Simulation summary

At the PBE level, a substitutional sulfur impurity at the phosphorus site (next to 3 B and 1 Ga) in rhombohedral GaBP$_2$ (R3m) (biaxially strained by +1.6% in the (0001) plane ({111} in cubic notation), substituted fraction 1/14) shows a net μ$_{spin}$ per cell of 0.926 Bohr magnetons and a largest local magnetic moment (spin contribution) of 0.224 Bohr magnetons. At the LDA level, a neutral nitrogen vacancy in cubic Ge$_3$N$_4$ (I$\bar{4}$3d) (28 atoms per supercell) shows a net μ$_{spin}$ per cell of 0.925 Bohr magnetons and a largest local magnetic moment (spin contribution) of 0.180 Bohr magnetons. According to PBEsol, a neutral gallium vacancy in tetragonal GaAl$_3$N$_4$ (P$\bar{4}$2m) (biaxial ε$_∥$ = -3% on (001), 32 atoms/cell) has a net μ$_{spin}$ per cell of 3 Bohr magnetons and a largest local magnetic moment (spin contribution) of 0.420 Bohr magnetons. According to r2SCAN, a neutral Na vacancy in NaLi3H4 (Pm-3m) (32-atom cell) has a net μ$_{spin}$ per cell of 0.966 Bohr magnetons and a largest local magnetic moment (spin contribution) of 0.059 Bohr magnetons. At the PBEsol level, a neutral Sb-on-Fe antisite in half-Heusler TaFeSb (F-43m) (24-atom cell) (remark: doubtful) shows a net μ$_{spin}$ per cell of 0.121 Bohr magnetons and a largest local magnetic moment (spin contribution) of 0.035 Bohr magnetons. According to revPBE+D3(BJ), Pb substituting for Al in wurtzite AlN (P63mc) (under +1% of biaxial strain in the (0001) plane, 6.25% Pb) has a net μ$_{spin}$ per cell of 1 Bohr magnetons and a largest local magnetic moment (spin contribution) of 0.217 Bohr magnetons. At the SCAN level, a neutral Mn vacancy in MnAl2O4 spinel (Fd-3m) (28-atom cell) shows a net μ$_{spin}$ per cell of 5.002 Bohr magnetons and a largest local magnetic moment (spin contribution) of 4.163 Bohr magnetons. According to PBE, a neutral nitrogen vacancy (next to 1 Ge and 2 Si) in rhombohedral Ge$_3$Si$_3$N$_8$ (R3) (28 atoms per supercell) has a net μ$_{spin}$ per cell of 0.999 Bohr magnetons and a largest local magnetic moment (spin contribution) of 0.192 Bohr magnetons.